Calculated properties

r2SCAN predicts that LiV2O4 [#8] has a magnetisation of 0.00 T.
r2SCAN gives nickel(II) tungstate [#13] a magnetisation of 0.00 T and a lead of parallel spins over the best other order of -9 meV per magnetic atom.
r2SCAN+U gives Ac2NiCoO6 [R-3] a magnetisation of 0.29 T and a lead of parallel spins over the best other order of 59 meV per magnetic atom.
r2SCAN+U predicts that vanadium monoxide [#160] has a magnetisation of 0.00 T and a lead of parallel spins over the best other order of -384 meV per magnetic atom.
r2SCAN+U+rVV10 gives Li3Ni4O7 [#146] a magnetisation of 0.10 T and a lead of parallel spins over the best other order of -9 meV per magnetic atom.
r2SCAN+U gives double perovskite Ca2FeOsO6 [P21/c] a magnetisation of 0.20 T.
r2SCAN+U predicts that NaTl2MoF6 [#225] (remark: the magnetic order is undecided) has a magnetisation of 0.22 T and a lead of parallel spins over the best other order of 0.0 meV per magnetic atom.
r2SCAN+U gives chromium monoxide [#12] a magnetisation of 0.00 T.
r2SCAN predicts that Sr2NbMoO6 [#87] has a magnetisation of 0.00 T.
r2SCAN+U+rVV10 predicts that CuTiCl6 [P-1] has a magnetisation of 0.00 T and a lead of parallel spins over the best other order of -70 meV per magnetic atom.
r2SCAN gives iron mononitride [#216] a magnetisation of 0.00 T and a lead of parallel spins over the best other order of -261.2 meV per magnetic atom.
HSE06 predicts that Na2MoSiF6 [#225] has a magnetisation of 0.00 T.